Simulation summary

When hexagonal La3PdIn5 (space group P-62m, no. 189) is calculated with r²SCAN, the unscreened plasma energy of free electrons is 2.15 eV, the least unscreened plasma energy over polarisations is 2.10 eV, the lowest plasmon is 11.96 eV, the plasmonic quality −ε1/ε2 at 633 nm is 0.08, the sunlight absorbed by an opaque piece is 44 % and the daylight through a 10 nm film is 21 %. When orthorhombic Ba4Bi3O11 (space group Amm2, no. 38) is calculated with r²SCAN, the unscreened plasma energy of free electrons is 1.31 eV, the least unscreened plasma energy over polarisations is 0.30 eV, the lowest plasmon is 0.68 eV, the interband onset is 1.43 eV, the width of clear window above plasmon is 0.75 eV and the sunlight absorbed by an opaque piece is 82 %. When tetragonal Sc5CoAl4 (space group P4/mmm, no. 123) is calculated with r²SCAN, the unscreened plasma energy of free electrons is 3.15 eV, the least unscreened plasma energy over polarisations is 2.35 eV, the lowest plasmon is 14.45 eV, the sunlight absorbed by an opaque piece is 46 %, the daylight through a 10 nm film is 19 % and the width of hyperbolic range is 0.00 eV. We ran r²SCAN on orthorhombic La3Cu3In (space group Cmcm, no. 63) and found that its unscreened plasma energy of free electrons is 2.58 eV, its least unscreened plasma energy over polarisations is 2.31 eV, its lowest plasmon is 11.87 eV, its plasmonic quality −ε1/ε2 at 633 nm is 0.49, its sunlight absorbed by an opaque piece is 37 % and its daylight through a 10 nm film is 29 %. We ran r²SCAN on HfZrZn (space group Fmmm) and found that its unscreened plasma energy of free electrons is 2.93 eV, its least unscreened plasma energy over polarisations is 2.65 eV, its lowest plasmon is 16.45 eV, its plasmonic quality −ε1/ε2 at 633 nm is 0.23, its sunlight absorbed by an opaque piece is 38 % and its daylight through a 10 nm film is 21 %. When monoclinic V4W3Mo4 (space group C2/m, no. 12) is calculated with r²SCAN, the unscreened plasma energy of free electrons is 5.89 eV, the least unscreened plasma energy over polarisations is 5.18 eV, the lowest plasmon is 10.86 eV, the plasmonic quality −ε1/ε2 at 633 nm is 0.05, the sunlight absorbed by an opaque piece is 35 % and the daylight through a 10 nm film is 16 %. We ran r²SCAN on tetragonal Ag2Au6Zn (space group P4_2/mnm, no. 136) and found that its unscreened plasma energy of free electrons is 7.26 eV, its least unscreened plasma energy over polarisations is 6.92 eV, its plasmonic quality −ε1/ε2 at 633 nm is 4.5, its sunlight absorbed by an opaque piece is 18 %, its daylight through a 10 nm film is 58 % and its width of hyperbolic range is 0.00 eV. When orthorhombic La5NiZn2 (space group Pbam, no. 55) is calculated with r²SCAN, the unscreened plasma energy of free electrons is 1.97 eV, the least unscreened plasma energy over polarisations is 1.56 eV, the lowest plasmon is 11.26 eV, the plasmonic quality −ε1/ε2 at 633 nm is 0.28, the sunlight absorbed by an opaque piece is 38 % and the daylight through a 10 nm film is 23 %.